1. triclinic Ag4CuI5 (P-1, no. 2): r²SCAN+rVV10, harmonic lowest phonon among the waves that double the cell (negative if imaginary) by r2SCAN 13 cm⁻¹, highest phonon at Γ without the LO shift by r2SCAN 143 cm⁻¹, lowest optical phonon at Γ (negative if imaginary) by r2SCAN 18 cm⁻¹, mean phonon frequency by r2SCAN 78 cm⁻¹, zero-point energy by r2SCAN 14.6 meV per atom, ratio of the lowest phonon gap's upper edge to its lower (1 if there is no gap) by r2SCAN 1